First-principles data

initial complex of ScHBr₂ with BH₃ on the gas-phase ligand-exchange pathway to ScH₂Br + BH₂Br, S = 0
functional: ωB97X-D3(BJ)
entropy difference ΔS vs. free reactants (298 K, 1 bar): -136.5 J/(mol K)
length of the additional Sc-B bond between the two reactants: 2.23 Å
bond order (Mayer) of the additional Sc···B bonding interaction between the reactants: 0.60
length of the additional Sc-H bond between the two reactants: 2.08 Å
bond order (Mayer) of the additional Sc···H bonding interaction between the reactants: 0.25
length of the additional H-B bond between the two reactants: 1.26 Å

intermediate of the gas-phase silylation Hf(N(CH3)2)4 + SiH2Cl2 → Hf(N(CH3)2)3(SiHCl2) + HN(CH3)2, on the singlet surface, old Hf-N bond retained and new H-N bond formed, other reacting bonds absent
functional: ωB97X-D3(BJ)
entropy difference ΔS vs. free reactants (298 K, 1 bar): -194.7 J/(mol K)
length of the additional Hf-Cl bond between the two reactants: 2.64 Å
bond order (Mayer) of the additional Hf···Cl bonding interaction between the reactants: 0.47
length of the additional Hf-H bond between the two reactants: 2.18 Å
bond order (Mayer) of the additional Hf···H bonding interaction between the reactants: 0.24
net Hirshfeld charge on the first reactant moiety: 0.17 e

reactant complex of the gas-phase reaction CoCp2 + Si(OCH3)(OSiH3)3 → Co(CH3O)Cp + Si(OSiH3)3(cyclo[CHCHCHCHCH]), doublet; second reactant: a molecular model of a methoxy group; surface modeled: silica
functional: ωB97X-D3(BJ)
entropy difference ΔS vs. free reactants (298 K, 1 bar): -164.9 J/(mol K)
net Hirshfeld charge on the first reactant moiety: 0.00 e
excess of spin-up over spin-down electrons on the first reactant's atoms: 1.00